{"compound": "rhombohedral LaAlO3", "space_group": "R-3c", "system": "Co_i migration, path: the lowest for long-range travel, charge 0", "method": "hybrid DFT (HSE06)", "remark": "rough, as the host's stress is far from linear; a rival form or path lies close; depends on the cell's size; not checked against measurements", "ΔV_m (> 0 if the migration barrier rises under compression) [Å^3]": 5.0}
{"compound": "GaAs", "system": "Mn_i migration, path: the lowest for long-range travel, charge +1", "method": "DFT (r2SCAN)", "remark": "a rival form or path lies close; this method missed its lab check", "ΔV_m (> 0 if the migration barrier rises under compression) [Å^3]": 2.3, "strain derivative of the migration barrier for biaxial strain in the (001) plane (tensile positive), minimum over orientations [meV/%]": -18, "highest slope of migration energy vs. tensile biaxial strain in the (001) plane among hop orientations [meV/%]": 0, "minimum strain derivative of the migration barrier over orientations, uniaxial stress along [110] (tensile strain positive) [meV/%]": -24, "maximum strain derivative of the migration barrier over orientations, uniaxial stress along [110] (tensile strain positive) [meV/%]": 23}
{"compound": "C-type Y2O3", "system": "Mn_i migration, path: the lowest for long-range travel, charge +2", "method": "DFT (r2SCAN)", "remark": "a rival form or path lies close; not checked against measurements", "ΔV_m (> 0 if the migration barrier rises under compression) [Å^3]": -0.8}
{"compound": "InP", "system": "Ni_i migration, path: the lowest for long-range travel, charge 0", "method": "hybrid DFT (HSE06)", "remark": "the same calculation in r2SCAN missed its lab check", "ΔV_m (> 0 if the migration barrier rises under compression) [Å^3]": -1.1, "strain derivative of the migration barrier for biaxial strain in the (001) plane (tensile positive) [meV/%]": 4, "minimum strain derivative of the migration barrier over orientations, uniaxial stress along [110] (tensile strain positive) [meV/%]": -23, "maximum strain derivative of the migration barrier over orientations, uniaxial stress along [110] (tensile strain positive) [meV/%]": 28}
{"compound": "Cu2O", "space_group": "Pn-3m", "system": "P migration by the interstitial mechanism, path: the lowest for long-range travel, charge +1", "method": "DFT (r2SCAN)", "remark": "a rival form or path lies close; not checked against measurements", "ΔV_m (> 0 if the migration barrier rises under compression) [Å^3]": -6.5, "strain derivative of the migration barrier for biaxial strain in the (001) plane (tensile positive), minimum over orientations [meV/%]": -11, "highest slope of migration energy vs. tensile biaxial strain in the (001) plane among hop orientations [meV/%]": 41, "minimum strain derivative of the migration barrier over orientations, uniaxial stress along [110] (tensile strain positive) [meV/%]": -23, "maximum strain derivative of the migration barrier over orientations, uniaxial stress along [110] (tensile strain positive) [meV/%]": 27}
{"compound": "HfSiO4", "space_group": "I41/amd", "system": "Au_i migration, path: the lowest for long-range travel along one line, charge -1", "method": "hybrid DFT (HSE06)", "remark": "a rival form or path lies close; not checked against measurements", "ΔV_m (> 0 if the migration barrier rises under compression) [Å^3]": 1.6, "strain derivative of the migration barrier for biaxial strain in the (001) plane (tensile positive) [meV/%]": -85, "minimum strain derivative of the migration barrier over orientations, uniaxial stress along [100] (tensile strain positive) [meV/%]": -107, "maximum strain derivative of the migration barrier over orientations, uniaxial stress along [100] (tensile strain positive) [meV/%]": 26}
{"compound": "Ni", "system": "migration of the Re_Ni–V_Ni pair, path: the lowest for long-range travel", "method": "DFT-PBEsol", "remark": "a rival form or path lies close; the same calculation in RPBE missed its lab check", "ΔV_m (> 0 if the migration barrier rises under compression) [Å^3]": 0.1, "strain derivative of the migration barrier for biaxial strain in the (111) plane (tensile positive), minimum over orientations [meV/%]": -19, "highest slope of migration energy vs. tensile biaxial strain in the (111) plane among hop orientations [meV/%]": 17, "minimum strain derivative of the migration barrier over orientations, uniaxial stress along [100] (tensile strain positive) [meV/%]": -90, "maximum strain derivative of the migration barrier over orientations, uniaxial stress along [100] (tensile strain positive) [meV/%]": 44}
{"compound": "cubic Sc2O3", "space_group": "Ia-3", "system": "Ti migration by the vacancy mechanism, path: the lowest for long-range travel, on Sc's site, paired with a vacancy of Sc, charge -2", "method": "DFT-PBEsol", "remark": "a rival form or path lies close; not checked against measurements", "ΔV_m (> 0 if the migration barrier rises under compression) [Å^3]": 5.2, "strain derivative of the migration barrier for biaxial strain in the (001) plane (tensile positive), minimum over orientations [meV/%]": -251, "highest slope of migration energy vs. tensile biaxial strain in the (001) plane among hop orientations [meV/%]": 47, "minimum strain derivative of the migration barrier over orientations, uniaxial stress along [110] (tensile strain positive) [meV/%]": -152, "maximum strain derivative of the migration barrier over orientations, uniaxial stress along [110] (tensile strain positive) [meV/%]": 47}
{"compound": "Nb", "system": "migration of the Ti_Nb–V_Nb pair, path: the lowest for long-range travel", "method": "DFT-PBEsol", "remark": "a rival form or path lies close; an unconfirmed saddle; this method missed its lab check", "ΔV_m (> 0 if the migration barrier rises under compression) [Å^3]": -0.5}
{"compound": "diamond (C)", "system": "Pt_i migration, path: the lowest for long-range travel, charge 0", "method": "hybrid DFT (HSE06)", "remark": "a rival form or path lies close; the same calculation in r2SCAN missed its lab check", "ΔV_m (> 0 if the migration barrier rises under compression) [Å^3]": 1.1, "strain derivative of the migration barrier for biaxial strain in the (001) plane (tensile positive), minimum over orientations [meV/%]": -238, "highest slope of migration energy vs. tensile biaxial strain in the (001) plane among hop orientations [meV/%]": 137, "minimum strain derivative of the migration barrier over orientations, uniaxial stress along [110] (tensile strain positive) [meV/%]": -276, "maximum strain derivative of the migration barrier over orientations, uniaxial stress along [110] (tensile strain positive) [meV/%]": 193}
{"compound": "W", "system": "migration of the Pt_W–V_W pair, path: the lowest for long-range travel", "method": "RPBE", "remark": "the same calculation in PBEsol missed its lab check", "ΔV_m (> 0 if the migration barrier rises under compression) [Å^3]": 1.3, "strain derivative of the migration barrier for biaxial strain in the (110) plane (tensile positive), minimum over orientations [meV/%]": -77, "highest slope of migration energy vs. tensile biaxial strain in the (110) plane among hop orientations [meV/%]": 40, "minimum strain derivative of the migration barrier over orientations, uniaxial stress along [100] (tensile strain positive) [meV/%]": -17, "maximum strain derivative of the migration barrier over orientations, uniaxial stress along [100] (tensile strain positive) [meV/%]": 2}
{"compound": "alpha-quartz GeO2", "space_group": "P3121", "system": "Pd_i migration, path: the lowest for long-range travel along one line, charge +2", "method": "DFT-PBEsol", "remark": "a rival form or path lies close; not checked against measurements", "ΔV_m (> 0 if the migration barrier rises under compression) [Å^3]": 9.0, "strain derivative of the migration barrier for biaxial strain in the (001) plane (tensile positive) [meV/%]": -11, "minimum strain derivative of the migration barrier over orientations, uniaxial stress along [100] (tensile strain positive) [meV/%]": -8, "maximum strain derivative of the migration barrier over orientations, uniaxial stress along [100] (tensile strain positive) [meV/%]": 3}
{"compound": "alpha-CaF2", "system": "migration of the Ga_Ca–V_Ca pair, path: the lowest for long-range travel, charge -1", "method": "DFT (r2SCAN)", "remark": "a rival form or path lies close; not checked against measurements", "ΔV_m (> 0 if the migration barrier rises under compression) [Å^3]": 8.0, "strain derivative of the migration barrier for biaxial strain in the (001) plane (tensile positive), minimum over orientations [meV/%]": -121, "highest slope of migration energy vs. tensile biaxial strain in the (001) plane among hop orientations [meV/%]": 41, "minimum strain derivative of the migration barrier over orientations, uniaxial stress along [110] (tensile strain positive) [meV/%]": -91, "maximum strain derivative of the migration barrier over orientations, uniaxial stress along [110] (tensile strain positive) [meV/%]": 112}
{"compound": "wurtzite ZnO", "space_group": "P63mc", "system": "S migration by the interstitial mechanism, path: the lowest for long-range travel, charge 0", "method": "DFT (r2SCAN)", "remark": "a rival form or path lies close; not checked against measurements", "ΔV_m (> 0 if the migration barrier rises under compression) [Å^3]": 0.2, "strain derivative of the migration barrier for biaxial strain in the (001) plane (tensile positive) [meV/%]": -24, "minimum strain derivative of the migration barrier over orientations, uniaxial stress along [100] (tensile strain positive) [meV/%]": -29, "maximum strain derivative of the migration barrier over orientations, uniaxial stress along [100] (tensile strain positive) [meV/%]": 38}
{"compound": "Ag", "system": "migration of the Mo_Ag–V_Ag pair, path: the lowest for long-range travel", "method": "DFT (r2SCAN)", "remark": "a rival form or path lies close; the same calculation in PBEsol missed its lab check", "ΔV_m (> 0 if the migration barrier rises under compression) [Å^3]": 2.9, "strain derivative of the migration barrier for biaxial strain in the (111) plane (tensile positive), minimum over orientations [meV/%]": -42, "highest slope of migration energy vs. tensile biaxial strain in the (111) plane among hop orientations [meV/%]": 1, "minimum strain derivative of the migration barrier over orientations, uniaxial stress along [100] (tensile strain positive) [meV/%]": -56, "maximum strain derivative of the migration barrier over orientations, uniaxial stress along [100] (tensile strain positive) [meV/%]": 24}
{"compound": "zinc-blende ZnS", "space_group": "F-43m", "system": "Al migration by the interstitial mechanism, path: the lowest for long-range travel, charge +1", "method": "DFT (r2SCAN)", "remark": "a rival form or path lies close; not checked against measurements", "ΔV_m (> 0 if the migration barrier rises under compression) [Å^3]": 5.7, "strain derivative of the migration barrier for biaxial strain in the (001) plane (tensile positive), minimum over orientations [meV/%]": -25, "highest slope of migration energy vs. tensile biaxial strain in the (001) plane among hop orientations [meV/%]": -18, "minimum strain derivative of the migration barrier over orientations, uniaxial stress along [110] (tensile strain positive) [meV/%]": -60, "maximum strain derivative of the migration barrier over orientations, uniaxial stress along [110] (tensile strain positive) [meV/%]": 42}
{"compound": "θ-TaN", "space_group": "P-6m2", "system": "Re migration by the vacancy mechanism, path: the lowest for long-range travel within one plane, on Ta's site, paired with a vacancy of Ta", "method": "RPBE", "remark": "a rival form or path lies close; not checked against measurements", "ΔV_m (> 0 if the migration barrier rises under compression) [Å^3]": 6.3, "strain derivative of the migration barrier for biaxial strain in the (001) plane (tensile positive) [meV/%]": -241, "minimum strain derivative of the migration barrier over orientations, uniaxial stress along [100] (tensile strain positive) [meV/%]": -145, "maximum strain derivative of the migration barrier over orientations, uniaxial stress along [100] (tensile strain positive) [meV/%]": -9}
{"compound": "θ-Al2O3", "system": "migration of the Cl_O–V_O pair, path: the lowest for long-range travel along one line, charge +1", "method": "DFT (r2SCAN)", "remark": "a rival form or path lies close; a doubtful electronic state; not checked against measurements", "ΔV_m (> 0 if the migration barrier rises under compression) [Å^3]": 2.0, "strain derivative of the migration barrier for biaxial strain in the (001) plane (tensile positive) [meV/%]": -7, "strain coefficient of the migration energy under uniaxial tension along [100] [meV/%]": 129}